Crystal; Space group; Functional; Calculated band gap on the k-point mesh, which may exceed the true gap (0 if below 0.1 eV) [eV]
CoCaLiF6; No. 9; PBE+U; 2.24
Sn2NiBa2O7; No. 1; PBE+U; 1.77
TaFeAgO4; No. 95; r2SCAN; 0.67
Zn3FeNaF9; No. 188; r2SCAN; 0.00
Ni2BaAs4; No. 70; PBE; 0.00
PbGd2BaO5; No. 127; PBE+U; 0.58
Cr9Os5Pt; Cmm2; PBE; 0.00
NiMn2TeO6; No. 14; PBE+U; 1.49
Bi9CoZrHf4; No. 85; PBE; 0.00
VMnSr2O6; No. 12; r2SCAN; 0.00
VTl2F5; No. 63; PBE+U; 2.58
VCdAgO4; No. 62; r2SCAN; 2.26